{"formula": "FeRhPd", "sg": "P4/nmm", "case": "(110) surface, 5.7 Å film", "xc": "PBEsol", "vacuum work function [eV]": 4.90}
{"formula": "VMo2", "sg": "I4/mmm", "case": "neutral C interstitial, 27-atom cell", "xc": "LDA", "DOS near E_F (about ±0.4 eV) [states/eV per atom]": 0.572}
{"formula": "Pt2Ni3B2 (110)", "sg": "No. 12", "case": "8.4 Å film", "xc": "r2SCAN+rVV10", "surface energy γ [J m-2]": 2.91}
{"formula": "Ni2PbPtO6", "sg": "No. 146", "case": "neutral Ni monovacancy (site 2 of 2), 40-atom cell", "xc": "HSE06", "DOS near E_F (about ±0.4 eV) [states/eV per atom]": 0.123, "spin polarisation near the Fermi level [%]": -54.98, "M_tot per cell [μ_B]": 0.473, "largest local magnetic moment (spin contribution) [μ_B]": 1.695}
{"formula": "L12 TiPt3", "case": "Pt-site Be, 1 in 24", "xc": "LDA", "remark": "doubtful: it includes the strain energy of another functional's geometry", "substitutional energy [eV]": 1.04}
{"formula": "Mg3Zr3Sc", "sg": "No. 63", "xc": "PET-MAD-S 1.6 (machine-learned potential)", "G_Hill [GPa]": 17.36, "Young's modulus E in the Hill approximation [GPa]": 46.80, "highest Γ-point phonon frequency of the simulation cell [cm^-1]": 240.9, "Poisson's ratio (Voigt–Reuss–Hill average)": 0.348, "longitudinal sound velocity v_l (polycrystalline) [km s⁻¹]": 4.315, "polycrystalline shear wave velocity [km s⁻¹]": 2.085}
{"formula": "LiYbCu2P2", "sg": "No. 164", "xc": "HSE06", "DOS near E_F (about ±0.4 eV) [states/eV per atom]": 0.380}
{"formula": "ZnWO4", "case": "(001)-oriented slab, about 8 Å thick ({101} on the underlying tetragonal axes), with S for the outermost O", "xc": "GW (G₀W₀@r2SCAN)", "calculated E_g [eV]": 2.89}